bare TiN(100) versus amorphous SiO2 with 4.1 OH per nm², initial uptake of WF6 with no inhibitor, precursor at 10 Pa | transition-state theory on rev-vdW-DF2//r2SCAN+rVV10 (no better than guessing on published processes) (remark: this method missed its lab check on sticking probabilities; first steps on ideal surfaces, not a film's selectivity; one patch of a glass that a learned potential made; the slab has a lower form; this approach missed its lab check on selectivity; uptake on TiN(100) may be too high) | decimal log of the ratio of uptake rates on TiN(100) and on SiO2 at 250 °C: 7.2 | decimal log of the ratio of uptake rates on TiN(100) and on SiO2 at 400 °C: 6.7 | decimal log of the ratio of uptake rates on TiN(100) and on SiO2 at 550 °C: 6.4